Computed values

According to r2SCAN+rVV10, Cs₂Te (No. 62) has a NN Cs–Te separation of 3.72 Å.

According to r²SCAN, Cu2MnTi3Se8 (R-3m) has a magnetization of 0.20 T and a spin polarization P at the Fermi energy of 86 %.

At the r²SCAN level, Mg₂Ag₉Zn (No. 123) shows a nearest-neighbour Ag–Ag distance of 2.85 Å, a NN Ag–Zn separation of 2.85 Å and a NN Mg–Ag separation of 2.90 Å.

According to r²SCAN, CaYPd4Ge2 (P-6m2) has a Bader partial charge averaged over Ca sites of 1.41 e, a Bader partial charge averaged over Y sites of 1.81 e, a Bader partial charge averaged over Pd sites of -0.78 e and a Bader partial charge averaged over Ge sites of -0.05 e.

According to r2SCAN+U, CaInCr2O8 (I-4m2) has a magnitude of the In quadrupole coupling constant of 83.2 MHz and a highest NQR transition frequency for In of 13.9 MHz.

At the r²SCAN level, TlCdGaF6 (Imma) shows a magnitude of the Ga quadrupole coupling constant of 22.4 MHz and a highest NQR transition frequency for Ga of 11.2 MHz.

At the r²SCAN level, CaScAl (No. 194) shows an enthalpy of formation of -0.20 eV per atom.

According to r²SCAN, Y₂Ir₂In (No. 71) has a B0 of 120 GPa.

According to HSE06, Cs₂AgYCl₆ (No. 225) has a calculated energy band gap of 5.41 eV.

At the r²SCAN level, Fe₂Co₃Si (No. 65) shows a L* (CIELAB colour) of 77, a CIELAB red-green coordinate a* of 0.00, a b* value of -1 and a C* value in CIELAB color space of 1.

At the r2SCAN+rVV10 level, Cs₃Sc₂HfTe₆ (No. 12) shows a NN Hf–Te separation of 2.92 Å, a NN Sc–Te separation of 2.96 Å and a NN Cs–Te separation of 3.72 Å.

According to r2SCAN+U+rVV10, Li₂CaMnI₆ (No. 146) has an electric field gradient (EFG) Vzz at calcium nuclei of -0.019 ×10²¹ V/m², an EFG asymmetry parameter η at the Ca site of 0.00, a magnitude of the Ca quadrupole coupling constant of 0.019 MHz, a highest NQR transition frequency for Ca of 0.004 MHz, an electric field gradient (EFG) Vzz at manganese nuclei of -0.008 ×10²¹ V/m² and an EFG asymmetry parameter η at the Mn site of 0.00.

At the r2SCAN+rVV10 level, FrAs4O6Br (P6/mmm) shows an electron DOS effective mass of 0.44 mₑ, a conduction-band effective DOS at 300 K of 7.4e+18 cm⁻³, a ΔE to next CB of 0.15 eV, a hole effective mass mh* of 1.2 mₑ, a mdh* of 4.4 mₑ and an effective density of states in the valence band at 300 K of 2.3e+20 cm⁻³.

At the r²SCAN level, TiRhPd (No. 194) shows an absorptive part ε2 of the interband dielectric function averaged from 800 to 2500 nm of 24.

According to r2SCAN+rVV10 shifted to the HSE06 gap, monoclinic SF₆ has a long-wavelength refractive index of 1.40, a high-frequency dielectric constant of 1.95, a refractive index at 589 nm of 1.40, a birefringence Δn at long wavelengths of 0.000, a birefringence at a wavelength of 589 nm of 0.000 and an Abbe number of 140.

According to r²SCAN, HfRu5Al4 (P4/mmm) has an optical absorption per unit volume of a small spherical particle in water between 400 and 700 nm of 16 μm²/μm³ and an optical absorption per unit volume of a small spherical particle in water between 700 and 1350 nm of 10 μm²/μm³.

At the r²SCAN level, Ag₂PbGaF₈ (No. 10) shows an electric field gradient (EFG) Vzz at silver nuclei of -9.48 ×10²¹ V/m², an EFG asymmetry parameter η at the Ag site of 0.65, an electric field gradient (EFG) Vzz at lead nuclei of 18.1 ×10²¹ V/m², an EFG asymmetry parameter η at the Pb site of 0.37, an electric field gradient (EFG) Vzz at gallium nuclei of 3.04 ×10²¹ V/m² and an EFG asymmetry parameter η at the Ga site of 0.50.

At the r²SCAN level, Ni₅PtSn₂ (No. 139) shows a worst-axis ρ0λ of 33.9 ×10⁻¹⁶ Ω m².

At the r2SCAN+rVV10 level, Ni₂FeSe₆ (No. 12) shows a mean Ni Bader volume of 10.4 Å³, a mean Fe Bader volume of 10.3 Å³ and a mean Se Bader volume of 22.6 Å³.

At the r2SCAN+U level, Li2FeGaO4 (P2/m) shows an occupation n_2p per O atom of 5.1 and an occupied O 2p band center relative to the valence band maximum of -2.79 eV.

At the r2SCAN+U level, V₄OF₁₁ (No. 1) shows an electron DOS effective mass of 19 mₑ, a conduction-band effective DOS at 300 K of 2.1e+21 cm⁻³, a separation between the lowest conduction band and the next one of the same spin of 0.09 eV, an absolute energy difference between the majority- and minority-spin conduction band edges of 1.12 eV, a hole effective mass mh* of 17 mₑ and a mdh* of 12 mₑ.

According to r2SCAN+rVV10, RbNaBeCl₄ (No. 11) has an effective mass of electrons of 0.43 mₑ.

At the r²SCAN level, Sc6WBi2 (P-62m) shows an imaginary dielectric function ε2 (interband only) at 3 eV of 15 and an imaginary dielectric function ε2 (interband only) at 5 eV of 8.4.

At the r²SCAN level, V₆AlAs (No. 200) shows a mean local plus induced spin moment per V atom of 0.23 Bohr magnetons.

At the r²SCAN level, Sc₂ZrCu₃ (No. 123) shows a largest local spin moment inside an integration sphere of 0.40 Bohr magnetons.

According to r2SCAN+rVV10 shifted to the HSE06 gap, AgCrO₄ (No. 14) has a direct-transition absorption onset at α = 10 × 10⁴ cm⁻¹ of 1.75 eV, an α at 589 nm (direct transitions only) of 47 per μm and an ideal solar cell efficiency η (thickness L = 0.5 μm, direct absorption) of 25.2 %.

According to r²SCAN, Cu₅ZnP (No. 123) has a L* (CIELAB colour) of 79, a CIELAB red-green coordinate a* of 8, a b* value of 12 and a C* value in CIELAB color space of 15.

At the r²SCAN level, Ti₅Ru₄In (No. 123) shows a shear modulus of 91.7 GPa, a tensile modulus of 235 GPa, a Poisson's ratio of 0.28, a D_calc of 8.23 g/cm3, a hydrostatic bulk modulus of 174 GPa and a universal anisotropy index A^U of 0.62.

At the r²SCAN level, SrAcPd₂ (No. 38) shows a Bader partial charge averaged over Sr sites of 1.30 e, a Bader partial charge averaged over Ac sites of 1.49 e and a Bader partial charge averaged over Pd sites of -1.39 e.

At the r²SCAN level, CeIr2Zn20 (Fd-3m) shows an occupation n_3d per Zn atom of 10 and a centroid of the occupied Zn 3d PDOS (EF = 0) of -7.55 eV.

At the r²SCAN level, Pd₂AgBi₂ (No. 71) shows a worst-axis ρ0λ of 19.0 ×10⁻¹⁶ Ω m².

At the r²SCAN level, Hf₂TiPd (No. 123) shows an optical absorption per unit volume of a small spherical particle in water between 400 and 700 nm of 19 μm²/μm³ and an optical absorption per unit volume of a small spherical particle in water between 700 and 1350 nm of 4.4 μm²/μm³.